Relaxed structures from a DFT study of these cases:
- N on O's site with added H near the interface of amorphous Al2O3 on amorphous InGa3Zn2O8
- N on O's site near the interface of amorphous Al2O3 on amorphous InGa3Zn2O8

They can include metastable forms and reference structures, such as a clean host or a free molecule. Learned potentials proposed many of the starting structures, and made any amorphous part.

A periodic cell (Al52Ga30HIn10NO157Zn20, charge +6), relaxed in r2SCAN:
271
Lattice="11 0 0 0 11 0 0 0 25.3497" pbc="T T T"
Ga 8.518 3.949 0.047
O 0.438 10.183 0.2
In 2.544 3.823 0.26
Ga 5.35 5.06 0.261
O 7.845 9.11 0.67
Zn 3.744 0.806 0.795
Ga 9.683 9.258 0.846
O 9.036 5.49 0.978
O 6.306 6.604 1.02
Ga 3.159 7.206 1.011
O 5.855 3.28 1.135
O 3.707 5.467 1.078
Zn 8.157 1.158 1.172
In 0.002 6.252 1.168
O 1.458 7.833 1.24
Zn 0.2 2.677 1.436
O 9.196 2.822 1.406
O 2.989 2.412 1.646
Zn 1.305 10.433 1.893
O 9.3 10.765 2.027
O 9.89 7.909 2.217
O 6.685 0.777 2.358
O 0.363 4.509 2.413
O 4.243 7.895 2.378
O 3.138 10.718 2.359
Zn 8.402 6.594 2.473
O 0.765 1.238 2.63
Ga 5.821 2.393 2.734
Ga 5.784 6.945 2.77
Zn 9.376 3.814 3.048
In 7.349 9.937 3.026
O 7.226 7.914 3.342
Ga 3.91 9.426 3.337
Ga 2.521 1.865 3.379
Ga 10.233 0.501 3.504
O 0.415 9.926 3.727
Ga 10.726 8.199 3.796
O 4.399 2.094 3.864
O 0.961 6.862 3.949
O 7.108 2.993 3.96
O 8.913 5.409 4.018
O 5.786 5.574 4
Ga 1.115 4.957 4.052
O 5.448 9.904 4.22
O 9.713 2.158 4.258
O 1.727 3.181 4.406
O 8.656 10.886 4.644
Ga 7.873 1.638 5.014
O 3.222 8.731 4.98
O 2.706 0.666 5.203
In 7.344 4.678 5.183
O 2.75 5.464 5.21
Zn 1.732 9.988 5.163
Zn 4.507 6.03 5.278
O 9.808 8.096 5.357
Ga 4.525 1.218 5.475
Zn 2.001 7.245 5.554
O 0.159 4.82 5.757
Zn 9.816 6.221 5.753
Ga 5.144 9.043 5.836
Zn 10.35 3.069 5.859
O 6.31 1.013 5.952
In 2.285 3.767 6.312
O 8.361 2.955 6.367
In 9.145 9.778 6.423
O 5.167 7.326 6.543
O 7.036 9.208 6.593
O 3.846 2.438 6.842
O 8.144 5.799 6.845
O 0.611 10.2 6.789
O 5.349 4.607 6.914
Zn 1.782 0.775 7.039
O 0.822 2.497 7.196
Zn 7.082 7.378 7.213
O 4.649 10.282 7.162
O 1.491 7.399 7.383
Ga 6.514 10.815 7.506
O 8.36 0.235 7.823
O 3.543 5.13 7.907
H 4.517 7.715 7.884
N 4.793 4.89 7.963
Ga 0.54 8.811 8.04
O 9.725 8.55 8.069
In 7.937 2.26 8.293
Ga 4.266 1.856 8.507
O 2.982 0.501 8.716
O 6.004 1.34 8.678
Zn 8.524 5.29 8.746
Zn 2.53 6.731 8.784
O 4.112 7.964 8.797
Ga 0.203 2.693 8.944
Ga 4.045 9.892 8.999
O 9.561 3.478 9.092
O 7.374 7.222 9.2
O 10.972 0.908 9.312
O 7.162 3.948 9.564
O 5.844 9.905 9.6
Ga 9.052 7.957 9.652
O 1.408 3.828 9.781
O 0.982 9.161 9.804
O 4.209 3.078 9.902
Ga 5.484 4.423 9.921
O 9.781 6.281 9.942
Zn 1.577 0.026 10.07
Ga 9.623 0.119 10.282
O 8.171 1.282 10.435
In 5.788 7.929 10.355
Zn 6.34 0.522 10.568
O 1.952 6.57 10.596
O 4.907 5.944 10.679
O 9.068 9.413 10.773
O 3.291 9.678 10.835
Ga 2.662 3.096 10.957
In 0.207 5.232 10.961
In 8.668 3.15 11.192
O 2.217 1.395 11.402
Ga 1.895 8.439 11.362
Ga 3.395 6.028 11.728
O 10.633 0.054 11.9
O 10.602 3.349 11.875
O 5.274 1.006 12.064
O 3.111 4.304 12.256
O 8.154 4.789 12.271
O 6.169 7.803 12.327
Zn 3.682 10.989 12.299
Zn 7.72 6.572 12.641
O 0.484 8.258 12.637
Ga 9.919 9.392 12.601
O 3.13 7.557 12.67
Ga 0.98 0.96 12.764
O 0.437 5.441 13.034
O 8.567 8.248 13.213
Ga 6.28 1.565 13.519
O 6.141 3.475 13.487
O 2.116 10.679 13.453
O 8.166 1.941 13.554
Al 10.94 3.825 13.642
Zn 4.407 4.189 13.738
Ga 6.847 8.861 13.69
O 0.888 2.32 13.931
Al 7.816 4.047 13.876
Al 0.66 6.934 13.884
O 6.535 10.601 14.083
O 9.867 10.309 14.325
O 4.649 6.024 14.401
Al 3.567 7.419 14.421
O 9.444 3.869 14.593
O 7.586 5.739 14.682
Ga 9.223 1.002 14.84
O 2.076 6.536 14.905
O 10.414 7.272 15.041
O 3.497 9.096 15.023
O 6.218 7.928 15.175
Al 2.192 10.337 15.209
O 5.54 1.619 15.312
O 3.372 3.669 15.358
O 0.703 4.092 15.627
Al 5.965 6.136 15.588
Al 10.144 9.02 15.555
Al 8.878 6.599 15.728
Al 6.354 0.137 15.781
Al 1.233 2.295 15.767
Al 2.234 4.989 15.784
O 2.341 0.942 15.935
O 0.759 9.582 16.03
O 10.447 1.836 16.078
O 8.061 0.393 16.171
Al 4.785 2.976 16.225
O 8.631 8.37 16.186
Al 9.887 3.624 16.394
O 5.879 4.406 16.42
Al 4.168 9.079 16.689
O 5.744 9.828 16.737
O 9.188 5.253 16.847
Al 6.961 8.435 16.768
O 4.169 7.36 16.927
O 8.176 2.969 16.992
O 7.023 6.532 17.128
Al 7.458 4.579 17.302
O 2.968 10.085 17.428
O 2.397 5.262 17.5
Al 8.138 1.354 17.661
O 4.338 2.103 17.662
O 1.606 2.528 17.698
Al 2.784 0.975 17.84
Al 1.181 9.55 17.81
Al 2.971 6.842 18.106
O 1.525 7.846 18.213
O 6.631 0.714 18.339
O 10.501 3.553 18.265
O 7.192 8.657 18.5
O 10.458 9.145 18.459
O 1.115 0.201 18.588
Al 0.092 1.79 18.586
Al 1.362 4.236 18.553
O 9.498 0.886 18.676
Al 7.507 6.925 18.91
O 7.706 4.764 19.051
O 9.243 6.799 19.122
Al 10.946 7.482 19.144
Al 5.188 1.614 19.162
Al 9.624 4.998 19.161
O 0.418 5.63 19.306
Al 6.552 10.13 19.373
Al 9.593 10.275 19.503
O 3.556 0.839 19.586
O 3.686 6.722 19.689
O 4.985 9.286 19.736
O 2.398 4.05 20.033
O 6.175 6.458 19.973
O 6.024 2.942 20.11
O 0.76 1.907 20.278
Al 6.333 4.731 20.417
O 8.062 10.076 20.373
Al 1.228 0.169 20.539
O 5.799 0.465 20.602
Al 5.084 7.742 20.651
Al 4.058 10.466 20.698
Al 3.188 5.472 20.794
O 2.351 9.781 20.751
O 9.805 4.604 20.881
O 0.304 7.659 20.855
O 10.643 10.47 20.868
Al 1.711 2.958 21.268
Al 6.594 1.813 21.417
Al 0.285 5.783 21.393
O 4.656 4.752 21.502
Al 1.931 8.126 21.626
O 2.011 6.249 21.798
O 6.401 8.244 21.834
O 8.292 2.106 21.916
O 7.328 4.818 21.933
O 3.812 8.001 21.962
Al 7.699 9.353 21.961
Al 8.825 3.835 22.078
O 3.101 2.357 22.234
O 0.863 4.017 22.3
O 1.26 0.521 22.512
Al 10.704 9.99 22.541
O 9.265 8.877 22.646
O 4.255 10.725 22.563
Al 4.415 3.447 22.663
O 5.801 2.392 22.866
O 10.467 6.034 23.009
O 7.224 10.804 22.995
Al 2.93 0.757 23.052
O 1.04 8.898 23.092
Al 6.819 5.746 23.336
Al 8.465 1.072 23.397
Al 9.554 7.386 23.558
Al 4.41 7.837 23.587
O 10.03 0.322 23.668
O 9.436 3.794 23.761
Al 0.116 4.414 23.797
Al 5.602 10.598 23.777
O 5.262 6.316 23.936
O 7.873 6.996 24.015
Al 0.681 0.827 24.363
O 4.304 3.669 24.426
O 5.581 8.937 24.433
O 6.867 4.394 24.565
O 2.454 0.616 24.707
Al 5.976 2.507 24.749
O 3.015 8.022 24.683
O 7.733 1.886 24.778
Al 1.222 8.571 24.846
O 0.639 2.575 24.879
O 5.262 0.844 24.973
O 10.439 7.906 24.998
O 1.079 5.181 25.06
Al 6.865 7.92 25.206

A periodic cell (Al52Ga30HIn10NO157Zn20, charge +5, net moment 1 μB), relaxed in r2SCAN:
271
Lattice="11 0 0 0 11 0 0 0 25.3497" pbc="T T T"
Ga 8.469 3.96 0.068
In 2.464 3.651 0.225
O 0.484 10.155 0.22
Ga 5.287 5.02 0.261
Zn 3.82 0.734 0.788
O 7.802 9.071 0.757
Ga 9.657 9.21 0.917
O 8.934 5.531 0.97
O 6.182 6.59 1.004
Ga 3.098 7.096 1.047
Zn 8.134 1.097 1.137
O 5.876 3.254 1.107
O 3.621 5.335 1.115
In 10.915 6.202 1.179
O 1.394 7.725 1.232
Zn 0.027 2.67 1.504
O 9.057 2.823 1.459
O 3.09 2.347 1.687
Zn 1.307 10.477 1.922
O 9.325 10.763 2.013
O 3.175 10.555 2.191
O 6.643 0.722 2.309
O 9.873 7.868 2.292
O 4.151 7.762 2.435
O 0.14 4.457 2.456
Zn 8.376 6.529 2.58
O 0.746 1.273 2.695
Ga 5.94 2.39 2.715
Ga 5.705 6.837 2.816
In 7.299 9.867 3.019
Zn 9.092 3.684 3.194
Ga 3.911 9.368 3.297
Ga 2.469 1.9 3.367
O 7.147 7.82 3.361
Ga 10.216 0.439 3.558
O 5.689 5.266 3.735
O 0.439 9.903 3.728
Ga 10.814 8.15 3.826
O 4.528 2.442 3.934
O 7.239 2.953 3.947
O 1.058 6.799 3.947
Ga 0.89 4.947 4.034
Zn 4.002 4.435 4.051
O 8.771 5.351 4.138
O 5.446 9.877 4.163
O 2.116 3.531 4.268
O 9.766 2.075 4.378
O 8.609 10.812 4.616
O 2.783 0.726 4.855
O 3.215 8.803 4.962
Ga 7.883 1.587 5.092
Zn 1.776 10.075 5.176
In 7.085 4.692 5.301
Ga 4.517 1.285 5.427
O 3.199 5.574 5.403
O 9.849 8.061 5.355
Zn 2.222 7.199 5.512
O 0.155 4.816 5.761
Zn 9.694 6.193 5.785
Ga 5.094 9.01 5.796
O 6.266 0.992 5.905
H 4.611 6.541 5.917
Zn 10.278 3.082 5.993
O 5.356 7.18 6.039
O 8.32 2.966 6.38
In 9.007 9.668 6.412
In 2.312 4.016 6.467
O 6.936 9.138 6.641
O 3.588 2.25 6.827
O 5.367 4.292 6.763
O 0.817 10.295 6.825
O 8.092 5.799 6.89
Zn 1.896 0.889 7.094
O 4.585 10.281 7.083
O 0.846 2.585 7.172
Zn 6.885 7.292 7.306
O 1.561 7.403 7.318
Ga 6.439 10.783 7.539
O 8.304 0.243 7.69
N 4.974 4.924 7.826
O 3.583 5 7.985
O 9.811 8.605 8.04
Ga 0.646 8.831 7.986
In 7.942 2.254 8.292
Ga 4.267 1.893 8.491
O 6.007 1.395 8.615
Zn 2.817 6.756 8.601
O 3.043 0.502 8.78
Zn 8.536 5.317 8.756
Ga 0.234 2.699 8.948
O 4.197 8.026 8.898
O 9.595 3.493 9.026
Ga 4.041 9.858 8.97
O 7.417 7.273 9.215
O 0.011 0.922 9.321
O 5.886 9.995 9.514
O 7.206 3.958 9.556
Ga 9.109 7.998 9.612
Ga 5.485 4.474 9.704
O 1.454 3.815 9.766
O 0.992 9.177 9.774
O 4.272 3.065 9.908
O 9.798 6.306 9.941
Zn 1.628 0.026 10.096
Ga 9.676 0.162 10.328
In 5.765 7.965 10.304
O 8.2 1.308 10.407
Zn 6.331 0.577 10.538
O 2.012 6.582 10.466
O 5.022 5.91 10.685
O 9.123 9.44 10.762
Ga 2.727 3.107 10.939
In 0.296 5.277 10.882
O 3.262 9.752 10.882
In 8.651 3.235 11.113
Ga 1.934 8.419 11.271
O 2.24 1.431 11.428
Ga 3.439 6.028 11.59
O 10.586 3.382 11.795
O 10.665 0.083 11.938
O 5.31 1.028 12.073
O 3.116 4.342 12.231
Zn 3.703 0.019 12.314
O 8.161 4.812 12.289
O 6.193 7.867 12.285
Zn 7.699 6.596 12.567
O 3.152 7.524 12.594
O 0.527 8.268 12.596
Ga 9.957 9.386 12.583
Ga 1.022 0.991 12.787
O 0.456 5.452 12.98
O 8.597 8.242 13.2
Ga 6.302 1.593 13.527
O 6.151 3.497 13.542
Al 10.907 3.845 13.53
O 2.154 10.74 13.511
O 8.184 1.98 13.601
Zn 4.416 4.244 13.696
Ga 6.882 8.879 13.671
Al 0.692 6.94 13.832
O 0.881 2.388 13.92
Al 7.834 4.062 13.884
O 6.577 10.616 14.083
Al 3.575 7.424 14.327
O 9.868 10.31 14.319
O 4.676 6.057 14.409
O 9.487 3.932 14.581
O 7.602 5.744 14.706
Ga 9.245 1.007 14.842
O 2.099 6.549 14.873
O 10.454 7.281 15.005
O 3.52 9.076 14.998
O 6.263 7.95 15.171
O 5.551 1.619 15.321
O 3.388 3.704 15.344
Al 2.237 10.36 15.252
Al 10.17 9.021 15.528
Al 5.985 6.161 15.593
O 0.726 4.125 15.718
Al 8.925 6.597 15.686
Al 6.382 0.145 15.775
Al 1.239 2.344 15.753
Al 2.256 5.022 15.788
O 2.344 0.994 15.944
O 0.77 9.604 16.023
O 10.463 1.863 16.075
O 8.088 0.401 16.183
Al 4.803 3.004 16.2
O 8.676 8.354 16.191
Al 9.925 3.663 16.38
O 5.891 4.428 16.431
Al 4.203 9.074 16.656
O 5.771 9.841 16.739
Al 6.999 8.443 16.762
O 9.217 5.287 16.861
O 8.202 3.002 16.98
O 4.223 7.381 16.986
O 7.023 6.548 17.148
Al 7.475 4.611 17.291
O 2.979 10.108 17.347
O 2.427 5.296 17.512
Al 8.161 1.387 17.651
O 4.354 2.145 17.652
O 1.621 2.549 17.73
Al 2.8 1.017 17.821
Al 1.192 9.572 17.79
Al 2.996 6.873 18.121
O 1.544 7.877 18.21
O 6.653 0.743 18.334
O 10.513 3.574 18.287
O 10.467 9.171 18.447
Al 1.367 4.264 18.537
O 7.215 8.679 18.498
O 1.14 0.21 18.59
Al 0.112 1.814 18.592
O 9.517 0.913 18.676
Al 7.508 6.944 18.912
Al 5.209 1.637 19.139
O 7.719 4.779 19.051
O 9.245 6.826 19.149
Al 10.95 7.517 19.123
Al 9.625 5.02 19.156
O 0.418 5.667 19.301
Al 6.561 10.148 19.353
Al 9.602 10.298 19.492
O 3.583 0.846 19.553
O 3.676 6.75 19.722
O 4.994 9.298 19.733
O 2.368 4.076 20.048
O 6.171 6.469 19.974
O 6.042 2.957 20.103
O 0.759 1.902 20.301
Al 6.34 4.743 20.409
O 8.071 10.112 20.358
Al 1.23 0.166 20.529
O 5.81 0.482 20.592
Al 5.086 7.759 20.66
Al 4.077 10.492 20.681
Al 3.182 5.483 20.806
O 0.33 7.7 20.832
O 2.37 9.799 20.758
O 9.817 4.635 20.892
O 10.648 10.47 20.864
Al 1.686 2.98 21.279
Al 0.276 5.852 21.338
Al 6.607 1.826 21.408
O 4.644 4.741 21.497
Al 1.946 8.141 21.634
O 1.997 6.257 21.808
O 6.418 8.266 21.812
O 8.307 2.121 21.924
O 7.328 4.832 21.931
Al 7.711 9.372 21.935
O 3.816 8.008 21.988
Al 8.827 3.853 22.084
O 3.081 2.342 22.216
O 0.857 4.014 22.347
O 1.244 0.469 22.542
Al 10.736 10.006 22.546
O 4.264 10.733 22.543
O 9.27 8.901 22.63
Al 4.397 3.433 22.655
O 5.798 2.399 22.849
Al 2.921 0.741 23.037
O 10.466 6.127 22.974
O 7.234 10.804 22.983
O 1.04 8.87 23.115
Al 6.79 5.742 23.341
Al 8.486 1.059 23.39
Al 9.504 7.432 23.567
Al 4.376 7.81 23.622
O 10.036 0.3 23.699
Al 0.065 4.583 23.747
Al 5.609 10.572 23.749
O 9.432 3.87 23.782
O 5.213 6.277 23.913
O 7.833 7.009 24.022
Al 0.703 0.75 24.439
O 4.263 3.63 24.422
O 5.567 8.918 24.43
O 6.832 4.381 24.547
O 2.505 0.631 24.702
Al 5.989 2.492 24.724
O 2.994 7.96 24.728
O 7.754 1.888 24.755
O 5.309 0.823 24.944
Al 1.205 8.533 24.877
O 0.631 2.44 25.043
O 10.38 7.923 25.021
O 1.018 5.108 25.108
Al 6.822 7.894 25.253

A periodic cell (Al52Ga30HIn10NO157Zn20, charge +4), relaxed in r2SCAN:
271
Lattice="11 0 0 0 11 0 0 0 25.3497" pbc="T T T"
Ga 8.466 4.016 0.082
In 2.572 3.602 0.223
Ga 5.302 5.066 0.255
Zn 3.796 0.745 0.768
O 7.62 9.095 0.873
O 9.016 5.563 0.989
O 6.17 6.611 1.044
Ga 9.445 9.128 1.018
Zn 8.104 1.13 1.144
O 5.874 3.283 1.093
O 3.635 5.38 1.054
Ga 3.102 7.141 1.059
O 1.375 7.766 1.192
In 0.011 6.173 1.314
Zn 0.033 2.718 1.48
O 9.048 2.86 1.455
O 3.119 2.348 1.765
Zn 1.305 10.468 1.841
O 3.205 10.319 1.894
O 9.392 10.786 1.873
O 9.825 7.843 2.332
O 6.633 0.767 2.36
O 0.244 4.422 2.539
O 4.098 7.753 2.517
O 0.728 1.241 2.565
Zn 8.345 6.503 2.627
Ga 5.906 2.463 2.724
Ga 5.671 6.867 2.857
In 7.186 9.874 3.075
Zn 9.14 3.703 3.201
Ga 3.829 9.435 3.314
Ga 2.388 1.906 3.384
O 7.13 7.825 3.413
Ga 10.216 0.43 3.469
O 5.817 5.294 3.735
O 0.445 9.919 3.697
O 7.249 2.978 3.92
O 0.955 6.797 3.91
Ga 10.782 8.181 3.85
O 4.524 2.552 4.002
Ga 1.05 4.879 4.136
O 8.815 5.349 4.158
O 5.381 9.859 4.203
O 9.741 2.037 4.318
O 2.994 0.468 4.481
Zn 4.333 4.445 4.509
O 8.602 10.795 4.538
O 1.637 3.062 4.57
Ga 7.879 1.59 5.022
O 2.762 5.323 5.022
O 3.176 8.77 4.992
Zn 1.773 10.12 5.193
Ga 4.505 1.216 5.335
In 7.151 4.68 5.343
Zn 2.233 7.138 5.428
O 9.834 8.09 5.386
O 0.143 4.809 5.841
Zn 9.77 6.196 5.784
Ga 5.034 8.956 5.825
O 6.258 0.985 5.85
Zn 10.327 3.038 5.902
O 5.404 7.166 6.107
O 8.337 2.95 6.337
In 9.064 9.743 6.398
In 2.198 3.842 6.494
O 5.264 4.195 6.531
O 6.981 9.205 6.568
O 3.45 2.021 6.742
H 4.946 6.502 6.722
O 0.717 10.264 6.787
O 8.146 5.815 6.895
O 4.589 10.239 7.113
O 1.545 7.4 7.233
Zn 7.067 7.395 7.219
Zn 1.711 0.81 7.32
O 0.725 2.499 7.272
Ga 6.442 10.802 7.456
N 4.873 5.109 7.554
O 8.305 0.281 7.666
O 3.395 4.971 7.824
O 9.779 8.613 8.048
Ga 0.614 8.774 7.963
In 7.899 2.279 8.244
Ga 4.229 1.817 8.391
Zn 2.747 6.699 8.544
O 5.977 1.35 8.575
O 3.004 0.45 8.83
Zn 8.497 5.346 8.763
O 4.097 7.997 8.938
Ga 0.15 2.687 9.036
Ga 4.02 9.825 8.995
O 9.526 3.501 9.059
O 7.423 7.303 9.184
O 10.997 0.89 9.368
Ga 5.364 4.521 9.362
O 7.112 3.977 9.454
Ga 9.1 8.02 9.634
O 5.839 9.951 9.57
O 4.212 3.071 9.733
O 0.986 9.122 9.744
O 1.413 3.793 9.791
O 9.764 6.316 9.968
Zn 1.597 10.973 10.187
In 5.747 7.907 10.275
Ga 9.645 0.192 10.394
O 8.153 1.313 10.418
O 1.977 6.541 10.437
Zn 6.292 0.56 10.519
O 5.004 5.862 10.55
O 9.126 9.454 10.794
Ga 2.759 3.084 10.885
In 0.264 5.26 10.866
O 3.198 9.753 10.929
In 8.524 3.279 11.064
Ga 1.925 8.365 11.251
O 2.243 1.44 11.452
Ga 3.452 5.985 11.499
O 10.493 3.334 11.738
O 10.701 0.074 11.965
O 5.29 1.054 12.065
O 3.157 4.314 12.181
Zn 3.698 0.021 12.335
O 8.188 4.814 12.325
O 6.181 7.834 12.272
O 3.174 7.467 12.534
Zn 7.681 6.584 12.6
O 0.527 8.226 12.6
Ga 9.97 9.369 12.601
Ga 1.042 1.015 12.83
O 0.422 5.404 12.965
O 8.589 8.239 13.198
Al 10.816 3.802 13.436
Ga 6.298 1.605 13.515
O 6.165 3.505 13.544
O 8.184 1.981 13.636
Ga 6.87 8.874 13.647
O 2.162 10.765 13.56
Zn 4.427 4.254 13.673
Al 0.655 6.887 13.832
O 0.867 2.445 13.931
Al 7.844 4.056 13.921
O 6.572 10.618 14.057
Al 3.555 7.398 14.269
O 9.877 10.29 14.328
O 4.672 6.056 14.436
O 9.511 3.938 14.608
O 7.592 5.737 14.727
O 2.089 6.515 14.838
Ga 9.243 0.986 14.852
O 10.437 7.252 15.015
O 3.502 9.031 14.982
O 6.283 7.959 15.166
O 5.552 1.626 15.312
O 3.4 3.688 15.31
Al 2.246 10.358 15.299
Al 10.184 9.001 15.539
Al 5.97 6.18 15.635
Al 8.901 6.586 15.735
Al 6.387 0.153 15.751
Al 1.221 2.352 15.777
Al 2.298 5.014 15.792
O 0.758 4.127 15.916
O 2.33 1.012 15.957
O 10.456 1.846 16.064
O 0.769 9.598 16.052
O 8.088 0.372 16.187
Al 4.803 3.009 16.201
O 8.694 8.358 16.214
Al 9.922 3.64 16.426
O 5.885 4.438 16.463
Al 4.221 9.062 16.623
O 5.769 9.86 16.711
Al 7.008 8.475 16.753
O 9.188 5.254 16.887
O 8.178 2.967 16.971
O 4.319 7.389 17.02
O 7.057 6.569 17.151
Al 7.474 4.583 17.321
O 2.998 10.121 17.293
O 2.61 5.27 17.499
Al 8.187 1.357 17.661
O 4.362 2.143 17.654
Al 2.806 1.021 17.834
O 1.625 2.53 17.779
Al 1.218 9.564 17.82
Al 3.063 6.871 18.125
O 1.638 7.9 18.223
O 10.444 3.474 18.326
O 6.671 0.745 18.351
Al 1.342 4.298 18.39
O 7.23 8.73 18.482
O 10.518 9.125 18.49
O 1.17 0.197 18.628
O 9.535 0.846 18.687
Al 0.117 1.795 18.65
O 0.318 5.701 18.764
Al 7.523 7.005 18.909
Al 5.223 1.638 19.142
O 7.748 4.746 19.074
Al 9.653 5.058 19.119
Al 10.99 7.441 19.09
O 9.22 6.861 19.223
Al 6.592 10.174 19.383
Al 9.638 10.246 19.527
O 3.612 0.829 19.557
O 3.658 6.799 19.767
O 5.043 9.309 19.779
O 6.168 6.486 19.913
O 2.199 4.221 20.037
O 6.038 2.981 20.092
O 0.758 1.884 20.353
Al 6.368 4.774 20.385
O 8.098 10.084 20.391
Al 1.264 0.156 20.588
O 5.845 0.502 20.61
Al 5.112 7.755 20.672
Al 4.086 10.484 20.707
Al 3.169 5.512 20.816
O 0.432 7.479 20.809
O 2.391 9.774 20.752
O 9.952 4.736 20.899
O 10.694 10.419 20.906
Al 1.646 3.054 21.255
Al 6.636 1.869 21.389
O 4.681 4.806 21.443
Al 1.99 8.116 21.629
Al 0.335 5.815 21.684
O 6.466 8.184 21.835
O 8.335 2.171 21.892
O 7.372 4.895 21.91
O 2.095 6.227 21.979
O 3.851 8.062 21.99
Al 7.726 9.336 21.961
O 3.14 2.485 22.072
Al 8.883 3.921 22.051
O 0.842 4.007 22.441
O 1.378 0.51 22.557
Al 4.456 3.521 22.617
O 9.282 8.84 22.626
Al 10.713 9.954 22.591
O 4.269 10.812 22.566
O 5.818 2.433 22.829
Al 3.025 0.966 23.006
O 7.269 10.8 22.989
O 1.035 8.819 23.064
O 10.496 6.09 23.233
Al 6.838 5.812 23.331
Al 8.514 1.099 23.369
O 10.076 0.335 23.632
Al 4.377 7.84 23.625
Al 9.531 7.445 23.683
O 9.372 3.856 23.77
Al 5.634 10.618 23.754
O 5.262 6.341 23.92
Al 0.091 4.267 23.98
O 7.846 7.061 24.105
Al 0.769 0.887 24.332
O 4.337 3.698 24.381
O 5.559 8.963 24.409
O 6.857 4.442 24.547
O 2.591 1.335 24.637
O 7.747 1.887 24.742
Al 6 2.53 24.71
O 3.014 7.998 24.73
O 5.316 0.857 24.948
O 0.411 2.573 24.919
Al 1.249 8.635 24.855
O 10.35 8.2 25.055
O 1.069 5.039 25.223
Al 6.741 7.905 25.277
O 0.912 10.353 25.328
